DFT results

Formula & Space group & System & Method & E$_{strain}$ [meV atom⁻¹] & Uniaxial stress (+ tensile, − compressive) [GPa] \\
\hline
tetragonal ordered Ta$_{0.5}$Nb$_{0.5}$C & P4/mmm, No. 123 & +1.5% axial strain along [110] at fixed cross-section & PET-OMat-S (machine-learned potential) & 4.576 & 8.366 \\
orthorhombic ordered Ge$_{0.5}$Si$_{0.5}$O$_2$ & Cmmm, No. 65 & uniaxial [100] strain of -0.75% & DFT (PBEsol) & 0.866 & -3.792 \\